{"compound": "gas-phase reaction VMe4 + H2O → VMe3(OH) + CH4", "method": "transition-state theory on PBE0-D3(BJ)", "remark": "not checked against measurements; the barrier from the reactants' complex may be much higher", "log10 of the pseudo-first-order rate constant in s⁻¹ at 100 Pa of co-reactant and 200 °C": -0.6, "log10 of the pseudo-first-order rate constant in s⁻¹ at 100 Pa of co-reactant and 300 °C": -0.1, "log10 of the pseudo-first-order rate constant in s⁻¹ at 100 Pa of co-reactant and 400 °C": 0.2}
{"compound": "β-Si3N4 (0001) surface with NH2 and NH densities of 6.0 and 6.0 nm⁻², respectively", "system": "reaction N-H* + SiH2(NHtBu)2 → N-SiH2(NHtBu)* + tBuNH2 (first ligand exchange), surface supercell of 1.50 nm²", "method": "r²SCAN+rVV10", "remark": "not checked against measurements", "adsorption energy before reaction, E(adsorbed) − E(separated) [eV]": -0.69, "reaction energy from separated reactants to separated products [eV]": -0.44, "energy change from separated reactants to products still adsorbed on the surface [eV]": -0.99, "desorption energy E_des (gaseous product) [eV]": 0.55}
{"compound": "Ge(100)-(2×1) with H-Ge-Ge-H surface dimers", "system": "reaction Ge-H* + SiCl4 → Ge-SiCl3* + HCl (ligand exchange on a hydrogen-ended surface), surface supercell of 1.28 nm²", "method": "ωB97M-V//r²SCAN+rVV10", "remark": "not checked against measurements", "adsorption energy before reaction, E(adsorbed) − E(separated) [eV]": -0.44, "reaction energy from separated reactants to separated products [eV]": 0.22, "energy change from separated reactants to products still adsorbed on the surface [eV]": 0.04, "desorption energy E_des (gaseous product) [eV]": 0.18}
{"compound": "amorphous indium gallium oxide with an atomic In:Ga ratio of 2:1", "system": "In atom (neighbours O at 2.11, 2.17, 2.23, 2.26, 2.38 and 2.61 Å; H at 1.86 Å; nearest metal Ga at 3.00 Å; 1.86 Å from the defect) at an O vacancy holding one H (charge -1; as H on metal; the missing O was bonded to 2 In and 1 Ga; nearest metals In at 1.4 Å, In at 1.9 Å, Ga at 2.2 Å, In at 3.4 Å and In at 3.4 Å)", "method": "LAK on r²SCAN geometries", "remark": "such values missed their lab check, which had only other elements; a learned potential made the glass; metals trap two of the electrons, and in HSE06 such forms are almost never as stable as charge +1", "¹¹⁵In NQCC (C_Q) [MHz]": 238, "quadrupolar asymmetry": 0.76}
{"compound": "amorphous gallium zinc oxide with an atomic Ga:Zn ratio of 2:1", "system": "Ga atom (bonded to 4 O; 3.78 Å from the defect) (the lower in coupling of 2 such) at an O vacancy (charge 0; the missing O was bonded to 3 Ga; nearest metals Ga at 1.4 Å, Ga at 1.6 Å, Ga at 2.3 Å, Zn at 3.2 Å and Ga at 3.3 Å)", "method": "DFT-r2SCAN", "remark": "such values missed their lab check; a learned potential made the glass", "⁷¹Ga quadrupole coupling C_Q (eQV_zz/h) [MHz]": 19.2, "quadrupolar asymmetry": 0.43}
{"compound": "Bi-doped SiGe (F-43m, 7.3×10²⁰ cm⁻³, 3.12% of Si sites substituted)", "system": "periodically doped ordered alloy, neutral impurities, r2SCAN cell parameters from before doping, excluding SOC", "method": "TASK on r²SCAN geometries", "remark": "not checked against measurements", "L-valley energy relative to the conduction band minimum in the undoped host [eV]": 0.541, "change in L-valley energy upon doping, measured from the conduction band edge [eV]": 0.017}
{"compound": "the product complex of the gas-phase ligand exchange RuCl2(CO)3 + BH3 → RuHCl(CO)3 + BH2Cl", "system": "singlet", "method": "ωB97M-V//ωB97X-D3(BJ)", "remark": "not checked against measurements", "enthalpy change from the free reactants at 298 K [kJ mol⁻¹]": -181.3}
{"compound": "4H-SiC", "system": "Li substituting for C (LiC), polytype 4H, site C(k), defect charge -1, Li off-site after relaxation, similar to interstitial + adjacent vacancy, free-carrier scattering excluded, 1E20 defects/cm3, temperature 300 K, relaxation-time approx.", "method": "HSE06 (partly with r²SCAN force constants) + T-matrix and Boltzmann transport", "remark": "the same calculation in r2SCAN missed its lab check on dopants that give free carriers; the defect's scattering is probably a little low; from a small supercell, whose images affect the defect strongly", "phonon frequency at 50% thermal conductivity accumulation [THz]": 2.6, "cutoff phonon mean free path for 50% accumulation of κ_lat [nm]": 1700}
{"compound": "AlH2I(ads) → AlHI(ads) + H(ads) on Al-terminated Al3Ti(110)", "method": "r²SCAN+rVV10//rev-vdW-DF2", "remark": "this method puts whole depositions too far uphill", "reaction energy with each species adsorbed separately [eV]": 0.05}
{"compound": "heavily nitrogen-doped 3C-SiC (F-43m) with 0.926% carbon-site substitution (4.5×10²⁰ cm⁻³)", "system": "periodically repeated neutral dopants, lattice constants fixed at the undoped r2SCAN values, no SOC", "method": "DFT-r2SCAN", "remark": "not checked against measurements", "valence-band shift ΔEv relative to the undoped crystal, aligned at the host cores [eV]": -0.018, "band-unfolding weight of the VBM state [%]": 98, "N character at the top of the valence band [%]": 0.2, "host-core-aligned shift of the conduction band minimum (CBM) with doping [eV]": -0.027, "remaining spectral weight at the bottom of the conduction band [%]": 99, "N contribution to the conduction band minimum [%]": 0.5}
{"compound": "one Cr atom on suspended graphene with a C mono-vacancy under 4% tensile biaxial strain", "method": "rev-vdW-DF2 on r²SCAN+rVV10 geometries", "remark": "not checked against measurements; leaving the opening costs more", "through-plane migration barrier across the sheet from the landing site [eV]": 1.77}
{"compound": "polar orthorhombic (Pca21) Hf0.5Zr0.5O2 with Fe on 12.5% of the cation sites and compensating vacancies on 3.12% of the O sites", "system": "σ = 0, one Hf14Zr14Fe4O62 SQS supercell, coherent polarization reversal with polar/spacer layer exchange", "method": "DFT (LDA)", "remark": "not checked against measurements; an electronic state is unsure", "energy barrier for polarization reversal [meV per formula unit]": 65.1, "end-point energy difference of the switching path (final minus initial) at fixed dopant arrangement [meV per formula unit]": 44.2, "half the switched polarization along c [μC/cm²]": 47.6}
{"compound": "parallel bilayer of SnS2 on H-MoTe2 in AbA AbC stacking", "system": "stacking listed bottom to top, anions in uppercase, layers strained to a common in-plane lattice constant", "method": "rev-vdW-DF2", "remark": "not checked against measurements; rough, as the gap is nearly or fully closed", "out-of-plane potential difference (top minus bottom, in vacuum) [mV]": -214.8}
{"compound": "bare Ru(0001)", "system": "ordered monolayer of the carboxylic acid C12H24O2 (R-COOH → RCOO* + ½ H2, R = undecyl), 3.97 molecules per nm², 1 per cell", "method": "rev-vdW-DF2", "remark": "this kind of calculation missed its lab check; such changes were mostly too negative", "ΔΦ [eV]": -1.51}
{"compound": "amorphous indium zinc oxide with an atomic In:Zn ratio of 1:5", "system": "O atom (bonded to 4 Zn; 3.48 Å from the defect) at an O vacancy holding one H (charge +1; as H on metal; the missing O was bonded to 4 Zn; nearest metals Zn at 1.9 Å, Zn at 2.0 Å, Zn at 2.0 Å, Zn at 2.8 Å and Zn at 3.1 Å)", "method": "DFT-r2SCAN", "remark": "not checked against measurements; a learned potential made the glass; without the cell's charged background, about 0.2 eV higher per unit of positive charge; with the core hole its sign may differ", "O 1s binding energy shift in the initial-state approximation, relative to the O mean in the pristine film [eV]": -0.14, "initial-state O 1s core-level shift (CLS) from the same atom's binding energy in the pristine structure [eV]": -0.10}
{"compound": "gas-phase reaction NH3 + SiH(NH2)3 → H2 + Si(NH2)4", "system": "second reactant: a molecular model of a hydride on nitride; surface modeled: silicon nitride", "method": "ωB97M-V//ωB97X-D3(BJ)", "remark": "not checked against measurements", "ΔrH(298 K) [kJ mol⁻¹]": -64.3, "ΔGr at 1 bar and 100 °C [kJ mol⁻¹]": -45.9, "ΔGr at 1 bar and 200 °C [kJ mol⁻¹]": -41.6, "ΔGr at 1 bar and 300 °C [kJ mol⁻¹]": -37.7, "ΔGr at 1 bar and 400 °C [kJ mol⁻¹]": -34.1}